Simulation summary

## gaseous [MoBr4]2
ωB97M(2)//PBE0-D3(BJ) results
remark: a ground state's spin is unsure
energy of the broken-symmetry singlet relative to the quintet: 1.7 kJ/mol